HfTiAsP (P63mc, hexagonal) / DFT-PBEsol / wavenumber of the lowest-lying optical phonon at the Brillouin zone centre (negative if imaginary): 88.97 1/cm / phonon-limited in-plane resistivity ρab at 300 K: 24.88 uOhm cm / phonon-induced electrical resistivity in the c direction at 300 K: 34.60 uOhm cm / electron-phonon interaction constant lambda: 0.155 / electron mean free path λ (300 K): 11.53 nm
cubic BaMoO3 / PET-OMat-S (machine-learned potential) / wavenumber of the lowest-lying optical phonon at the Brillouin zone centre (negative if imaginary): 125.9 1/cm
GaMoO4F (P4/nmm, tetragonal), pressurized to 4 GPa / SevenNet-0 (machine-learned potential) / wavenumber of the lowest-lying optical phonon at the Brillouin zone centre (negative if imaginary): -94.96 1/cm
Zr2Co (I4/mmm, tetragonal), lattice fixed to that of Ti2Co / DFT-HSE06 / wavenumber of the lowest-lying optical phonon at the Brillouin zone centre (negative if imaginary): 181.9 1/cm
Ti3PtZn2 (P-3m1, trigonal) / DFT-PBEsol / wavenumber of the lowest-lying optical phonon at the Brillouin zone centre (negative if imaginary): 42.37 1/cm
TaVNi6 (Cmmm, orthorhombic) / DFT-HSE06 / wavenumber of the lowest-lying optical phonon at the Brillouin zone centre (negative if imaginary): 116.6 1/cm
BeCd3TeS3 (R3m, rhombohedral) / DFT-PBEsol / wavenumber of the lowest-lying optical phonon at the Brillouin zone centre (negative if imaginary): 44.75 1/cm
AgAuS (P21/m, monoclinic), -1% equibiaxial strain in (100) / SevenNet-l3i5+D3(BJ) (machine-learned potential) / wavenumber of the lowest-lying optical phonon at the Brillouin zone centre (negative if imaginary): 20.23 1/cm
In5PAs4 (I-4m2, tetragonal), +1.2% equibiaxial strain in (001) / SevenNet-l3i5+D3(BJ) (machine-learned potential) / wavenumber of the lowest-lying optical phonon at the Brillouin zone centre (negative if imaginary): 41.51 1/cm
solid hydrogen peroxide (HO) (P41212), +2.4% biaxial strain in the (110) plane, other dimensions held / HSE06+D3 / wavenumber of the lowest-lying optical phonon at the Brillouin zone centre (negative if imaginary): 83.79 1/cm
BiTeF (P3m1, trigonal), +0.8% uniaxial strain parallel to [11-20] / DFT (LDA) (remark: doubtful: it relaxed to a cell whose proportions differ from the given one's by over 8%) / wavenumber of the lowest-lying optical phonon at the Brillouin zone centre (negative if imaginary): 103.3 1/cm
BeZn3S4 (P-43m, cubic), +0.8% uniaxial strain parallel to [001] / DFT-r2SCAN / wavenumber of the lowest-lying optical phonon at the Brillouin zone centre (negative if imaginary): 97.13 1/cm / average ε∞: 5.316 / mean long-wavelength refractive index: 2.306 / birefringence (ne − no): 0.008
Si2GeSSe5 (P3m1, trigonal) / r2SCAN+rVV10 / wavenumber of the lowest-lying optical phonon at the Brillouin zone centre (negative if imaginary): 21.25 1/cm
Pd5Ge (C2/m, monoclinic) / DFT-HSE06 / wavenumber of the lowest-lying optical phonon at the Brillouin zone centre (negative if imaginary): 61.61 1/cm
Zr2Ge (P4/nmm, tetragonal) / DFT-PBEsol / wavenumber of the lowest-lying optical phonon at the Brillouin zone centre (negative if imaginary): 107.4 1/cm
NiB (P63/mmc, hexagonal) / PET-OMat-S (machine-learned potential) / wavenumber of the lowest-lying optical phonon at the Brillouin zone centre (negative if imaginary): 200.7 1/cm